Within r²SCAN on PBEsol geometries, randomly distributed C_Si substitutional defects in tetragonal Si$_2$W (space group I4/mmm, #139) (concentration 9% on the silicon sublattice, 5.8 per 100 sites overall) (remark: many defects may have changed form on relaxing; some light atoms bonded to each other) is found to have an electronic density of states at the Fermi energy, N(E$_F$) of 0.15 states/(eV atom).
Within LAK on r²SCAN geometries, an In atom (bonded to 4 O at 2.03 to 2.10 Å) in amorphous ternary oxide containing indium and zinc in a mole ratio of 1 to 2 (undefected host, quenched structure no. 2) (remark: such values missed their lab check, which had only other elements; a learned potential made the glass) is found to have a QCC C_Q for In-115 of -197 MHz.
Within PBEsol on HSE06 geometries, a Hf dopant on an In site adjacent to a vacant In site (Hf$_{\mathrm{In}}$–Va$_{\mathrm{In}}$) in monoclinic GaInO$_4$Zn (space group P2/m, #10) (Ga and Zn ordered in rows, charge -1, spin 1/2, on the In site with 6 O at a mean 2.19 Å and the In site with 6 O at a mean 2.19 Å, about C1 symmetry, nucleus: Ga with 5 O at 1.87 to 2.17 Å, 4.8 Å from the atom with the most spin) (remark: the isotropic part lacks core polarization) is found to have a ⁶⁹Ga isotropic hyperfine coupling of -9.49 MHz and a ⁶⁹Ga anisotropic hyperfine parameter b (A∥ = a + 2b) of 0.41 MHz.
Within DD-r²SCAN, an Ag dopant on a Si site (Ag$_{\mathrm{Si}}$) in α-quartz O$_2$Si (space group P3$_2$21, #154) (ground-state configuration in each charge state) (remark: depends on the cell's size; not checked against measurements) is found to have a pressure coefficient of the (0/-1) charge transition level with respect to the valence band edge of 131 meV/GPa and a shift per unit pressure of the (0/-1) trap depth measured from the conduction band edge, E$_C$ − E$_T$ of -2 meV/GPa.
The reaction [C2H3O2]* + MoCl5 → Cl* + [C2H3O2]MoCl4* at a full inhibitor layer of acetic acid (bound by AcOH + OH* → C2H3O2* + H2O; 4.5 per nm²) on hydroxylated monoclinic ZrO$_2$($\bar{1}$11) with 4.5 bridging OH nm⁻² (1.33 nm² supercell) was studied in r²SCAN+rVV10 (remark: not checked against measurements; an unconfirmed saddle; other bonds change too), where its transition-state level, with the zero of energy at the separated reactants equals -0.12 eV and its surface reaction barrier starting from the adsorbed state equals 0.59 eV.
Li on Ni's site in NiAl (space group Pm-3m) was studied in PBEsol on r²SCAN geometries (remark: not checked against measurements), where its E$_{sol}$(Li), μ_Li = E$_{bulk}$(Li), μ_Ni = E$_{bulk}$(Ni) equals 0.95 eV.
Within ωB97M-V/C-PCM//B3LYP-D4, the conversion of H$_2$O$_2$ and Si(OH)$_3$(OSiF$_3$) to SiF$_3$(OOH) and Si(OH)$_4$ in an aqueous medium (un-ionized molecules at 1 M in pure water, without explicit solvation) (remark: checked against only a few measurements) is found to have a free energy of reaction ΔG$_r$ (T = 25 °C) of 40.9 kJ/mol.
Within scalar-relativistic PBE0, a two-atom system of uncharged Au and Tl in free space (ΔE = E$_{pair}$ − ΣE_atom, lowest electronic state identified) (remark: not checked against measurements; lacks spin-orbit coupling, which matters here) is found to have an E$_{int}$ at R = 2 Å of 2.219 eV, an E$_{int}$ at R = 2.2 Å of -1.135 eV and an E$_{int}$ at R = 2.4 Å of -2.414 eV.
Within rev-vdW-DF2//r²SCAN+rVV10, MeOH adsorbed on amorphous Al2O3 with 7.2 F per nm² (associative (non-dissociative) adsorption at 0.90 nm⁻²) (remark: not checked against measurements; one small patch, and a learned potential made the glass; the surface is metastable, as it has a lower form) is found to have an adsorbate binding energy E$_b$ (more negative = stronger binding) of -1.44 eV.
Within r²SCAN, O segregated at the Σ9 (114)[1$\bar{1}$0] symmetric tilt grain boundary in fcc Ir (replacing iridium 0.6 Å from the grain-boundary plane, one solute atom for every 1.25 nm²) (remark: this method missed its lab check; the solute relaxes over 1 Å off that site) is found to have an E$_{seg}$ vs. substitutional solute in bulk Ir (E$_{seg}$ < 0: segregation favored) of -1.52 eV.
Within r²SCAN+rVV10//rev-vdW-DF2, CHNC(CH$_3$)NC on Co(0001) (remark: the same calculation in rev-vdW-DF2 missed its lab check; some starts fell apart, so it may be short-lived) is found to have a formation energy E$_f$ with respect to gaseous CH$_4$, NH$_3$ and H$_2$ of 6.30 eV.
a two-atom system of uncharged Rh and La in free space (ΔE = E$_{pair}$ − ΣE_atom, lowest electronic state identified) was studied in scalar-relativistic Hartree-Fock (remark: not checked against measurements), where its E$_{int}$ at R = 0.35 Å equals 9267.8 eV, its E$_{int}$ at R = 0.4 Å equals 6431.3 eV, its E$_{int}$ at R = 0.45 Å equals 4644.1 eV, its E$_{int}$ at R = 0.5 Å equals 3430.4 eV, its E$_{int}$ at R = 0.6 Å equals 1924.4 eV and its E$_{int}$ at R = 0.7 Å equals 1113.6 eV.